Calculated properties

The (010) surface of LaCrOSe2 (C2/m) (3.9 Å film) was studied in PBEsol+DMFT, where its max. long-lived d moment (PM state) equals 3.772 μB and its maximum equal-time d-shell moment equals 3.879 μB. Within PBEsol+DMFT, CoPtNi5 (R3m) is found to have a max. long-lived d moment (PM state) of 1.222 μB, a maximum equal-time d-shell moment of 1.762 μB and a mass enhancement m*/m of 2.500. A neutral Ni-site vacancy (site 1 of 4) in MnFePd₂Ni₄ (Pmm2, No. 25) (32-atom cell) was studied in PBEsol+DMFT, where its max. long-lived d moment (PM state) equals 3.833 μB and its maximum equal-time d-shell moment equals 3.942 μB. Within PBEsol+DMFT, the (010) surface of MnAlB (C2/m) (4.4 Å film) is found to have a max. long-lived d moment (PM state) of 2.481 μB and a maximum equal-time d-shell moment of 2.920 μB. Within PBEsol+DMFT, Co₂Pt₇ (Fmmm, No. 69) is found to have a max. long-lived d moment (PM state) of 1.667 μB and a maximum equal-time d-shell moment of 1.957 μB. Within PBEsol+DMFT, the Ru₂Ni (001) surface (Cmcm, No. 63) (6.3 Å film) is found to have a max. long-lived d moment (PM state) of 0.231 μB, a maximum equal-time d-shell moment of 1.626 μB and a mass enhancement m*/m of 1.435. Within PBEsol+DMFT, Zn substituting for Cu in Cu2MnZrS4 (Fmm2) (1 in 8) is found to have a max. long-lived d moment (PM state) of 4.643 μB and a maximum equal-time d-shell moment of 4.684 μB. SrMo6Se8 (R-3) was studied in PBEsol+DMFT, where its max. long-lived d moment (PM state) equals 0.156 μB and its maximum equal-time d-shell moment equals 1.719 μB. the Hf₂Co₆B (111) surface (Fm-3m, No. 225) (12.9 Å film) was studied in PBEsol+DMFT, where its max. long-lived d moment (PM state) equals 0.538 μB, its maximum equal-time d-shell moment equals 1.491 μB and its mass enhancement m*/m equals 1.786. the CaMnSb₂ (100) surface (P4/nmm, No. 129) (10.7 Å film) was studied in PBEsol+DMFT (remark: not the ground state), where its max. long-lived d moment (PM state) equals 3.440 μB and its maximum equal-time d-shell moment equals 3.594 μB. Ni₅Si (Pmmn, No. 59) was studied in PBEsol+DMFT, where its max. long-lived d moment (PM state) equals 0.150 μB and its maximum equal-time d-shell moment equals 1.017 μB. Within PBEsol+DMFT, TaMoSiC₃ (Cm, No. 8) is found to have a max. long-lived d moment (PM state) of 0.289 μB, a maximum equal-time d-shell moment of 1.764 μB and a mass enhancement m*/m of 1.161. Co₄Fe₃Ni (P-4m2, No. 115) was studied in PBEsol+DMFT, where its max. long-lived d moment (PM state) equals 1.747 μB and its maximum equal-time d-shell moment equals 2.349 μB. A slab cut parallel to the (10-11) plane of Fe₃Ga₂ (about 8 Å thick, with Mo for the outermost Fe) was studied in PBEsol+DMFT, where its max. long-lived d moment (PM state) equals 1.375 μB, its maximum equal-time d-shell moment equals 2.126 μB and its mass enhancement m*/m equals 2.296. Within PBEsol+DMFT, the (0001) surface of MgNi3 (P63/mmc) (8.2 Å film) is found to have a max. long-lived d moment (PM state) of 0.333 μB, a maximum equal-time d-shell moment of 0.975 μB and a mass enhancement m*/m of 2.306. Within PBEsol+DMFT, the (110) surface of CrRh2Te4 (C2/m) (3.8 Å film) is found to have a max. long-lived d moment (PM state) of 3.906 μB and a maximum equal-time d-shell moment of 4.044 μB.